First-principles data

Au/Pd(100) system at a strain of −2%, a growth temperature of 470 K and a deposition flux of 100 monolayers/s by VASP (PBE) → step-descent barrier 0.488 eV, log₁₀ of the island number density in cm⁻² 12.68, bare seed fraction at 1 ML 4.44 %, atoms incorporated in the seed via site exchange 0.0 %